First-principles data

| crystal | theory | result |
|---|---|---|
| sample 1 of the Si/amorphous Ti₀.₆₂Si₀.₃₈ junction with Si replaced by As at site 8 of the film (neighbour shell of 6 Ti and 2 Si) | r²SCAN (our DFT code, on VASP's structure) | segregation energy relative to the bulk -0.68 eV; change in electron barrier height (ΔΦB,n) -0.036 eV |
| interstitial B in the amorphous film of an a-Ti₀.₅₀(Si,Ge)0.50/Si₀.₅Ge₀.₅ contact (site 2, 3 Ti, 2 Ge and 4 Si neighbors, sample 16) | HSE06 (our DFT code, unrelaxed, k points: 2) | segregation energy relative to the bulk -0.43 eV; change in electron barrier height (ΔΦB,n) -0.270 eV |
| Al for Si in plane 4 (site 3, with 4 Si as neighbours) at a contact of amorphous Ti0.50Si0.50 on Si, wide sample 3 | r²SCAN (VASP, relaxed) | segregation energy relative to the bulk -0.88 eV; change in electron barrier height (ΔΦB,n) 0.246 eV; dopant-induced volume change 1.64 Å³ |
| sample 3 of the Si/amorphous Ti₀.₅₀Si₀.₅₀ junction with Si replaced by B at site 2 of the film (neighbour shell of 4 Ti and 4 Si) | HSE06 + SOC | segregation energy relative to the bulk -0.49 eV; change in electron barrier height (ΔΦB,n) 0.031 eV |